Computed values

compound; functional; remark; result
Al diffusion along the (10-12)[1-210] symmetric tilt grain boundary in hcp Ru; PBEsol; the same calculation in r2SCAN missed its lab check; "substitutional Al energy relative to the most stable Al site there 0.00 eV; energy of substitutional Al paired with an Ru-site vacancy, relative to the lowest-energy Al state there 1.50 eV; interstitial or interstitialcy Al defect energy, with the most stable Al state there as zero 4.05 eV"
Al diffusion in bulk Rh; r²SCAN; this method missed its lab check; "substitutional Al energy relative to the most stable Al site there 0.00 eV; energy of substitutional Al paired with an Rh-site vacancy, relative to the lowest-energy Al state there 1.77 eV"